Calculated properties

extra Rh atom in H-free amorphous silicon oxycarbide with 9% C, charge state q = +1, arithmetic mean over cells; r²SCAN (remark: the glass is a bond-switching model); Bader charge of Rh (at the transition state of migration) 0.22 e; net spin moment (at the transition state of migration) 0.7 μB; distance from Rh to its nearest atom (at the transition state of migration) 2.09 Å; strain energy of the glass (at the transition state of migration) 2.54 eV
VN (P-6m2), Rh migration by the interstitial mechanism; r²SCAN; Bader charge of Rh (in the lowest state) -0.20 e; magnetic moment of Rh (in the lowest state) 0 μB; relaxation volume (in the lowest state) 23.8 Å³; shortest Rh-N distance (in the lowest state) 1.84 Å; shortest Rh-V distance (in the lowest state) 2.17 Å
rhodium interstitial in amorphous Si2N2O, total cell charge 0, mean over cells of the lowest-energy site; r²SCAN (remark: a learned potential made the glass; the guest binds to a flaw of the glass in some cells); Bader charge of Rh -0.11 e; net spin moment 1 μB
bare (111)-oriented rhodium surface, surface Rh atom (bonded to 9 Rh, and to Pt of the adsorbate; level with the adsorbate-free surface's top heavy atom; one of 2 alike) beside intact adsorbed Pt(MeCp)Me3, adsorbed at a surface density of 1.01 × 10¹⁴ per cm²; r2SCAN on r2SCAN+rVV10 geometries (remark: partly dissociated, with a bond stretched by over 18%); Bader charge of Rh (ground state) -0.07 e; Bader charge of Rh (with the core hole, counting its charge) -0.18 e; range of the initial-state Rh 3d5/2 shifts over the like atoms (highest less lowest) 0.23 eV